Computed values

| Formula | Space group | System | Method | Remark | Energy of formation [eV] |
|---|---|---|---|---|---|
| Mo2SeTe3 | P3m1 | neutral Se vacancy, 24-atom cell, from the pure elements | SevenNet-0 (machine-learned potential) | doubtful: it includes the strain energy of another functional's geometry | 2.82 |
| ordered GaSe0.25S0.75 | P3m1, #156 | point defect V_Se (q = 0), under -2.4% of biaxial strain in the (0001) plane, 32-atom cell, from the pure elements | PET-OMat-S+D3(BJ) (machine-learned potential) | - | 2.05 |